Task: estimate the BLYP result for the (100) Co3Si surface (I4/mmm, #139) (3.5 Å thin film).
Answer: density of states within about 0.2 eV of the Fermi level 1.647 states/eV per atom, spin polarisation near the Fermi level -60.21 % and largest spin moment on one atom 1.689 μB

Task: estimate the r2SCAN+rVV10 result for the (100) surface of HfCoSi (P4/nmm) (11.1 Å film).
Answer: density of states within about 0.2 eV of the Fermi level 0.650 states/eV per atom